According to PBEsol on r2SCAN+rVV10 geometries, a ferroelectric o-phase (Pca21) Hf₀.₅Zr₀.₅O₂ (001) layer between two grounded Ti-terminated TiN (111) contacts (8 cation planes thick, ordered alloy, rock-salt TiN strained to fit the film, abrupt single-domain model, polarization counted from cubic fluorite, with Pt in place of the metal of the electrode's first plane at its top interface) (remark: not checked against measurements; an electrode reconstructed; such voltages were far off in lab checks, mostly with the wrong sign) has a built-in potential at zero displacement field (top minus bottom electron barrier) of 1.79 V.